Calculated properties

r²SCAN run on RaZr(PO4)2 (space group #12) finished: volume = 15.6 Å³/atom
r²SCAN run on Sc3ZnIn3 (space group C2/m) finished: volume = 22.4 Å³/atom
r²SCAN run on BaPd2Sn3 (space group #12) finished: states at the Fermi level = 0.40 per eV per atom
r²SCAN run on ScVNi2Sn2 (space group #31) finished: distance to the next valence band = 0.00 eV
HSE06 run on Cs3Dy3PaS8 (space group #166) (remark: 4f levels left out) finished: calculated band gap = 1.71 eV
r2SCAN+rVV10 run on GeAsP (space group #1) finished: energy above hull = 108 meV/atom, cohesive energy = 3.49 eV/atom, density = 4.41 g/cm³
r²SCAN run on FeNi2Al4 (space group #166) finished: calculated band gap = 0.00 eV
r2SCAN+rVV10 run on FrK2Ag3Bi2 (space group R-3m) finished: volume = 33.3 Å³/atom
r2SCAN+rVV10 shifted to the HSE06 gap run on RbOsH2Br8 (space group P-1) finished: refractive index at long wavelengths = 2.32, electronic permittivity = 5.38, refractive index at 589 nm = 2.48, birefringence at long wavelengths = 0.252, birefringence at 589 nm = 0.884, onset of direct absorption at 1 per μm = 1.63 eV
r2SCAN+U+rVV10 run on Cs2VCl4 (space group #139) finished: distance to the next valence band of its spin = 0.00 eV
r²SCAN run on In6IrO12 (space group #148), 193Ir nuclear gamma resonance (NGR) spectrum finished: isomer shift against Ir metal (Ir) = 0.80 mm/s
r²SCAN run on YAu2GaAl (space group #129) finished: mean Bader basin volume (Y) = 16.6 Å³, mean Bader basin volume (Au) = 28.7 Å³, mean Bader basin volume (Ga) = 15.7 Å³, mean Bader basin volume (Al) = 7.9 Å³
r2SCAN+rVV10 shifted to the HSE06 gap run on C4H20MnN4Te2 (space group #15) finished: refractive index at long wavelengths = 1.87, electronic permittivity = 3.51, refractive index at 589 nm = 1.94, birefringence at long wavelengths = 0.155, birefringence at 589 nm = 0.187, onset of direct absorption at 1 per μm = 2.54 eV
r2SCAN+rVV10 shifted to the HSE06 gap run on Re2SeS3 (space group P-1) finished: calculated onset above band gap = 0.07 eV, onset of direct absorption at 10 per μm = 2.29 eV, direct absorption at 589 nm = 5.9 per μm, efficiency of an ideal solar cell 0.5 μm thick by direct absorption = 27.0 %
r²SCAN run on CuNi3Se8 (space group C2/m) finished: colour CIELAB (L*) = 83, colour CIELAB (a*) = -2, colour CIELAB (b*) = 5, colour CIELAB (C*) = 5
r²SCAN run on Sc2Mo3Ge4 (space group #62) finished: resistivity times mean free path along worst axis = 97.3 ×10⁻¹⁶ Ω m²